First-principles data

Formula & System & Functional & Average length of the stretching bonds [angstrom] & Bond-projected interatomic force constant in Cartesian coordinates [eV/Å²] & Hydrogen-bonded H···O separation [angstrom] \\
\hline
(101) surface of α-cristobalite SiO$_2$ with 4.9 Q³ silanols/nm² & band of the O-H stretch of weakly hydrogen-bonded OH bonded to Si (the higher in wavenumber of 2 such; 3 modes per cell) at the reacting site before the step O-H* + HfCl4 → O-HfCl3* + HCl, 1.6 nm² cell & r2SCAN+rVV10 & 0.964 & 48.9 & 2.55 \\